Computed values

Task: estimate the the study of a defect (r2SCAN, against HSE06's band edges, with one trapped carrier's self-interaction removed) result for Pr on the Zr site (Pr_Zr) in Zr2TiO6 [P42/mnm, #136].
Answer: E_f(defect) at EF = (EV + EC)/2 for the most favorable chemical potentials 1.37 eV

Q: What does r2SCAN give for AcNiSn [P21/c, #14]?
A: The magnetization M is 0.00 μ_B/atom.

Task: estimate the learned potential, on a structure that it relaxed and DFT didn't result for the (01-12) facet of AlVO3 [R-3, #148].
Answer: OH adsorption energy from a machine learning potential (structure relaxed with that potential, not DFT) -0.49 eV

Task: estimate the RPBE result for YPd5Sn [P4/mmm].
Answer: adsorption energy of atomic oxygen at the GGA-RPBE level 1.45 eV, E_ads of OH (RPBE) 0.23 eV and E_ads(O) − E_ads(OH) (RPBE) 1.22 eV

Q: What does r2SCAN give for V5C4 [C2/m, #12]?
A: The magnetization M is 0.00 μ_B/atom.

Task: estimate the HSE06+D3 result for RbTaB2O6 [Pmn21, #31].
Answer: enthalpy of formation -2.68 eV/atom

Task: estimate the r2SCAN result for CdAs2 (cadmium diarsenide) [I4122, #98].
Answer: volume 25.4 A^3/atom

Task: estimate the r2SCANh result for AgCuZnSnTe4 [I-4, #82].
Answer: volume 30.2 A^3/atom

Q: What does r2SCAN give for the (110) facet of NaPd3B [Pm-3m, #221]?
A: The E_vac − EF is 3.82 eV.

Task: estimate the r2SCAN result for Rb3NaW2O8 [P-3m1, #164].
Answer: mass per unit volume 4.98 g/cc, energy relative to the most stable decomposition products 1 meV/atom and cohesion energy 5.36 eV/atom

Task: estimate the r2SCAN+rVV10 result for the (100) facet of Co8Pt [I4/mmm, #139].
Answer: E_vac − EF 4.43 eV

Q: What does r2SCAN give for Ba3Sm2WO9 [P-3m1, #164] (remark: 4f levels left out)?
A: The calculated min. direct gap is 3.04 eV.